HfTaAl2 in P4/mmm / r²SCAN / density of states within about 0.2 eV of the Fermi level: 0.544 states/eV per atom / Drude plasma energy (mean over directions): 6.073 eV / Drude plasma energy (in the basal plane): 6.101 eV / Drude plasma energy (along c): 6.016 eV / resistivity times mean free path, ρλ (mean over directions): 9.580 10⁻¹⁶ Ω m² / resistivity times mean free path, ρλ (in the basal plane): 9.583 10⁻¹⁶ Ω m²